{"formula": "InAlP2", "sg": "P3m1", "case": "+1.6% biaxial strain in the (0001) plane", "xc": "PBE+SOC", "m_e* [m_e]": 0.20}
{"formula": "NaCl-type sodium bromide", "case": "at a pressure of 6 GPa", "xc": "r²SCAN", "m_e* [m_e]": 0.30}